SrBaF2 (#166) (+3% isotropic strain within the (0001) plane) was studied in BLYP (remark: without LO-TO splitting), where its highest zone-center phonon frequency equals 271 cm-1.
SrBaCs2F6 (#225) was studied in DFT-r2SCAN, where its highest zone-centre vibration of the computed cell equals 438.8 cm⁻¹.
Within PET-OMAD-S (machine-learned potential), K2SCl4Br2 (#87) is found to have an elastic constant C44 of 3.04 GPa, a Poisson's ratio (Hill average) of 0.325, a longitudinal speed of sound in a polycrystal of 2.655 km/s, a transverse speed of sound in a polycrystal of 1.351 km/s and an elastic Debye temperature of 151.3 K.
Within DFT-r2SCAN, Al2MoVN4 (P3m1) is found to have a volume of 9.0 Å³/atom.
half-Heusler NbIrGe (F-43m) was studied in MACE-MPA-0 (machine-learned potential), where its lowest optical phonon at the zone centre (negative if imaginary) equals 155.4 cm⁻¹.
Within DFT-PBEsol, Ga2BP3 (I-4m2) is found to have a hole mass (harmonic mean over directions) of 0.234 m_e, a shear modulus (Hill average) of 68.22 GPa, a Young's modulus (Hill average) of 168.2 GPa, an elastic constant C11 of 201.6 GPa and an elastic constant C12 of 36.73 GPa.
Within PET-OMAD-S (machine-learned potential), Sc2PdCu (P4/mmm) is found to have a lowest optical phonon at the zone centre (negative if imaginary) of 110.9 cm⁻¹.
Within DFT-HSE06, L12 TaIr3 (Pm-3m) is found to have a density of states within about 0.2 eV of the Fermi level of 0.216 states/eV per atom and a mean Fermi velocity of 8.345 10⁵ m/s.
SrMgPt2Al (I-4m2) was studied in SevenNet-0 (machine-learned potential), where its lowest optical phonon at the zone centre (negative if imaginary) equals 67.22 cm⁻¹.
Within DFT-HSE06, Sr2TlGa3P4 (Cm) is found to have a mean electron effective mass of 0.11 m_e.
Within PET-OMat-S (machine-learned potential), Cu2HfSc3 (#123) is found to have a lowest optical phonon at the zone centre (negative if imaginary) of 77.47 cm⁻¹.
Within PET-OMat-S (machine-learned potential), YSm2Mg (#99) is found to have a lowest optical phonon at the zone centre (negative if imaginary) of 75.00 cm⁻¹.